DFT results

* ordered ThSb₀.₈As₀.₂ in R-3m: r2SCAN+rVV10 V_zz at the As nucleus -0.19 ×10²¹ V/m², arsenic electric field gradient (EFG) asymmetry parameter 0.00, unsigned quadrupole coupling constant (QCC) of As 1.41 MHz, highest zero-field quadrupole resonance frequency of the As nuclei 0.705 MHz
* Cr₂VS₄ in Cm: DFT (r2SCAN) V_zz at the V nucleus 1.14 ×10²¹ V/m², vanadium electric field gradient (EFG) asymmetry parameter 0.95, unsigned quadrupole coupling constant (QCC) of V 1.43 MHz, highest zero-field quadrupole resonance frequency of the V nuclei 0.277 MHz
* PaHTe₂ in R3m: r2SCAN+rVV10 V_zz at the Pa nucleus 10.6 ×10²¹ V/m², protactinium electric field gradient (EFG) asymmetry parameter 0.00, V_zz at the H nucleus -0.48 ×10²¹ V/m², hydrogen electric field gradient (EFG) asymmetry parameter 0.00, unsigned quadrupole coupling constant (QCC) of H 0.033 MHz, highest zero-field quadrupole resonance frequency of the H nuclei 0.025 MHz
* Sc₅Mg₂Pt₂Ag in P4/mbm: DFT (r2SCAN) V_zz at the Mg nucleus -0.41 ×10²¹ V/m², magnesium electric field gradient (EFG) asymmetry parameter 0.67, unsigned quadrupole coupling constant (QCC) of Mg 1.95 MHz, highest zero-field quadrupole resonance frequency of the Mg nuclei 0.544 MHz
* SrMgGaGe₂ in I-4m2: DFT (r2SCAN) V_zz at the Ge nucleus -14.3 ×10²¹ V/m², germanium electric field gradient (EFG) asymmetry parameter 0.41, unsigned quadrupole coupling constant (QCC) of Ge 67.7 MHz, highest zero-field quadrupole resonance frequency of the Ge nuclei 11.1 MHz
* FrGdMo2O8 in P2/c: r2SCAN+U V_zz at the Fr nucleus 16.2 ×10²¹ V/m², francium electric field gradient (EFG) asymmetry parameter 0.44, V_zz at the Gd nucleus -13.5 ×10²¹ V/m², gadolinium electric field gradient (EFG) asymmetry parameter 0.06, unsigned quadrupole coupling constant (QCC) of Gd 415 MHz, highest zero-field quadrupole resonance frequency of the Gd nuclei 207 MHz
* Rb₃Y₂PaS₆ in C2/m: r2SCAN+rVV10 V_zz at the Y nucleus 1.75 ×10²¹ V/m², yttrium electric field gradient (EFG) asymmetry parameter 0.01
* LiCrGe2O6 in C2/c: r2SCAN+U V_zz at the Li nucleus -0.125 ×10²¹ V/m², lithium electric field gradient (EFG) asymmetry parameter 0.70, unsigned quadrupole coupling constant (QCC) of Li 0.121 MHz, highest zero-field quadrupole resonance frequency of the Li nuclei 0.065 MHz, V_zz at the Cr nucleus 1.85 ×10²¹ V/m², chromium electric field gradient (EFG) asymmetry parameter 0.72